Simulation summary

r2SCAN predicts that the (110) surface plane of AlIn4Mg5 [P4/mmm] (film thickness 6.8 Å) has a surface energy σ of 0.67 J/m^2. MS1 predicts that the (101) surface of Mg3RhAg2 [P4/mmm] (9.1 Å film) (remark: doubtful: it includes the strain energy of another functional's geometry) has a surface energy σ of 1.37 J/m^2. HSE06 gives the (100) surface of Hf2Ti3Ge4 [P21/c] (12.9 Å film) (remark: doubtful: it includes the strain energy of another functional's geometry) a surface energy σ of 1.81 J/m^2. HSE06 gives the (11-20) surface of BaAgSi [P63/mmc] (8.7 Å film) (remark: doubtful: it includes the strain energy of another functional's geometry) a surface energy σ of 0.75 J/m^2. PBEsol gives the (10-11) surface plane of CoNi [R-3m] (film thickness 8.5 Å) a surface energy σ of 2.71 J/m^2. PET-OMat-S (machine-learned potential) predicts that the (101) surface plane of CHf2N [I4_1/amd] (film thickness 8.1 Å) has a surface energy σ of 2.02 J/m^2. PET-OMat-S (machine-learned potential) gives the (110) surface plane of AlNbTiW [F-43m] (film thickness 6.7 Å) a surface energy σ of 2.11 J/m^2. LDA predicts that the (100) surface plane of RhTi7 [Immm] (film thickness 7.7 Å) (remark: doubtful: it includes the strain energy of another functional's geometry) has a surface energy σ of 2.40 J/m^2. PBEsol gives the (110) surface plane of AsSn3Te2 [I4/mmm] (film thickness 9.1 Å) a surface energy σ of 0.29 J/m^2. PBEsol+SOC gives the (0001) surface plane of Al3Cr [P6_3/mmc] (film thickness 9.1 Å) a surface energy σ of 1.16 J/m^2. MACE-MPA-0 (machine-learned potential) predicts that the (001) surface of Ni6AuZn5 [P2/m] (6.2 Å film) (remark: doubtful: the cell's symmetry or starting geometry may have kept it from a lower structure) has a surface energy σ of 1.44 J/m^2. r2SCAN predicts that the (110) surface of Hf2MnRh [Fm-3m] (6.7 Å film) (remark: doubtful: it includes the strain energy of another functional's geometry) has a surface energy σ of 1.99 J/m^2. LDA gives the (11-20) surface plane of Ag4CuIn3 [P3m1] (film thickness 4.6 Å) (remark: doubtful: it includes the strain energy of another functional's geometry) a surface energy σ of 1.07 J/m^2. PBEsol predicts that the (110) surface plane of MoNbTiZn [P4mm] (film thickness 6.9 Å) has a surface energy σ of 2.30 J/m^2. MACE-MPA-0 (machine-learned potential) gives the (100) surface of Cs3VO2S2 [Imm2] (13.0 Å film) (remark: doubtful: the cells may differ in a second way, such as a distortion that only some of them made, so their differences needn't come from the stated change) a surface energy σ of 0.05 J/m^2. r2SCAN gives the (11-20) surface plane of MgNZr2 [R3m] (film thickness 6.5 Å) a surface energy σ of 1.67 J/m^2. r2SCAN+rVV10 predicts that the (010) surface plane of Ca2CuNiSn4 [Amm2] (film thickness 10.9 Å) (remark: doubtful: it includes the strain energy of another functional's geometry) has a surface energy σ of 0.90 J/m^2. LDA gives the (001) surface plane of Al5Ni2 [C2/c] (film thickness 16.5 Å) (remark: doubtful: it includes the strain energy of another functional's geometry) a surface energy σ of 1.89 J/m^2. MACE-MPA-0 (machine-learned potential) gives the (110) surface plane of Fe4Ti3V [P4/mmm] (film thickness 8.2 Å) a surface energy σ of 2.37 J/m^2. r2SCAN predicts that the (100) surface of Ru6Pt [C2/m] (13.3 Å film) (remark: doubtful: it includes the strain energy of another functional's geometry) has a surface energy σ of 2.82 J/m^2. LDA gives the (100) surface plane of ScSnSr [P4/nmm] (film thickness 9.5 Å) (remark: doubtful: it includes the strain energy of another functional's geometry) a surface energy σ of 0.92 J/m^2. r2SCAN+rVV10 predicts that the (110) surface of Al2SbBi [I-42d] (8.8 Å film) has a surface energy σ of 0.66 J/m^2. PBEsol predicts that the (001) surface plane of Ni4Sn6Y [I-42m] (film thickness 9.3 Å) has a surface energy σ of 0.74 J/m^2. MS-B86bl gives the (110) surface plane of PdPt2 [I4/mmm] (film thickness 7.8 Å) (remark: doubtful: it includes the strain energy of another functional's geometry) a surface energy σ of 1.94 J/m^2. r2SCAN predicts that the (100) surface of Ti3Zr2C2N3 [C2/m] (13.5 Å film) has a surface energy σ of 3.70 J/m^2. SG4 predicts that the (110) surface plane of Al2CoCuRu2 [P4/mmm] (film thickness 8.2 Å) (remark: doubtful: it includes the strain energy of another functional's geometry) has a surface energy σ of 2.37 J/m^2. LDA gives the (100) surface plane of ε-FeHO2 (film thickness 8.3 Å) (remark: doubtful: it includes the strain energy of another functional's geometry) a surface energy σ of 1.48 J/m^2. Experimentally, FeHO2 (lepidocrocite (γ), Cmcm) has a mean surface energy of 0.62 J/m² (surface enthalpy, unhydrated surface). HISS predicts that the (110) surface plane of AgInZr2 [P4/mmm] (film thickness 8.8 Å) (remark: doubtful: it includes the strain energy of another functional's geometry) has a surface energy σ of 1.57 J/m^2. optB88-vdW predicts that the (110) surface of CoNiCu [P4mm] (6.9 Å film) (remark: doubtful: it includes the strain energy of another functional's geometry) has a surface energy σ of 2.51 J/m^2. PET-OMat-S+D3(BJ) (machine-learned potential) gives the (110) surface plane of Ag2GeTe3 [Cmc2_1] (film thickness 19.8 Å) a surface energy σ of 0.37 J/m^2. PBEsol gives the (100) surface plane of strontium titanate (SrTiO3) [P2_1/m] (film thickness 10.8 Å) a surface energy σ of 0.90 J/m^2. LDA predicts that the (101) surface plane of GeSb2Ti5 [I4/mcm] (film thickness 11.5 Å) (remark: doubtful: it includes the strain energy of another functional's geometry) has a surface energy σ of 1.80 J/m^2.